Simulation summary

| Crystal | Symmetry | Case | Method | Remark | Result |
|---|---|---|---|---|---|
| scandium hafnium nitride (ScHf$_5$N$_4$) | #12 | O interstitial defect ($\mathrm{O_{i}}$) | DFT-r2SCAN | with one N atom pushed out of its site, with the framework broken | binding energy of a single interstitial O atom 5.61 eV |
| FeAl3Si2 | Pbcn | interstitial O | DFT-PBEsol | - | binding energy of a single interstitial O atom 3.20 eV; partial atomic volume of a single added O atom 6.3 Å³; change in total magnetic moment of the cell on adding one O atom 0.00 μB |
| NbP | I41md | interstitial O | DFT-PBEsol | - | binding energy of a single interstitial O atom 1.35 eV; partial atomic volume of a single added O atom 9.2 Å³; change in total magnetic moment of the cell on adding one O atom 0.00 μB |
| zirconium titanium nitride (ZrTi$_4$N) | #15 | O interstitial defect ($\mathrm{O_{i}}$) | DFT-r2SCAN | - | binding energy of a single interstitial O atom 5.87 eV; partial atomic volume of a single added O atom 1.2 Å³; change in total magnetic moment of the cell on adding one O atom 0.00 μB |
| manganese cobalt boride (MnCo$_{10}$B$_3$) | #225 | O interstitial defect ($\mathrm{O_{i}}$) | DFT-r2SCAN | - | binding energy of a single interstitial O atom 0.87 eV; partial atomic volume of a single added O atom 8.3 Å³; change in total magnetic moment of the cell on adding one O atom -0.27 μB |
| MAX-phase Zr$_2$GaC | - | O interstitial defect ($\mathrm{O_{i}}$) | DFT-r2SCAN | with the framework broken | binding energy of a single interstitial O atom 3.69 eV |
| Zr3GaC | Cmcm | interstitial O | DFT-r2SCAN | - | binding energy of a single interstitial O atom 4.78 eV; partial atomic volume of a single added O atom 6.5 Å³; change in total magnetic moment of the cell on adding one O atom 0.00 μB |
| HfNb2C2 | Immm | interstitial O | DFT-r2SCAN | - | binding energy of a single interstitial O atom 4.44 eV; partial atomic volume of a single added O atom -0.6 Å³; change in total magnetic moment of the cell on adding one O atom 0.00 μB |
| dysprosium iron nitride (Dy$_2$FeN$_3$) | #71 | O interstitial defect ($\mathrm{O_{i}}$) | DFT-r2SCAN | 4f moments left out | binding energy of a single interstitial O atom 1.09 eV; partial atomic volume of a single added O atom 6.4 Å³; change in total magnetic moment of the cell on adding one O atom 0.00 μB |
| beta-NaFeO$_2$ | - | O self-interstitial ($\mathrm{O_{i}}$) | r2SCAN+U | - | binding energy of a single interstitial O atom -1.00 eV; partial atomic volume of a single added O atom 9.2 Å³; change in total magnetic moment of the cell on adding one O atom 0.00 μB; absolute value of the volume change upon addition of a single oxygen atom 9.23 Å³ |
| Co$_{14}$Ni intermetallic | #136 | O interstitial defect ($\mathrm{O_{i}}$) | DFT-r2SCAN | with a doubt in its output | binding energy of a single interstitial O atom 0.36 eV |
| α-B2O3 | P3121 | interstitial O | DFT-r2SCAN | - | binding energy of a single interstitial O atom -2.36 eV; partial atomic volume of a single added O atom 19.3 Å³; change in total magnetic moment of the cell on adding one O atom 0.00 μB |